Calculated properties

Task: estimate the r2SCAN result for the (110) surface plane of magnesium zinc oxide (MgZnO2) (space group P4/mmm, tetragonal) (12.6 Å thick film).
Answer: ionization energy 4.50 eV